Formula & System & Functional & Remark & Largest C-H bond length change upon adsorption [Å] \\
\hline
RuCp2/TaC(100), bare surface & molecularly adsorbed at 0.78 per nm² & r2SCAN+rVV10 & partly dissociated, with a bond stretched by over 18% & 0.067 \\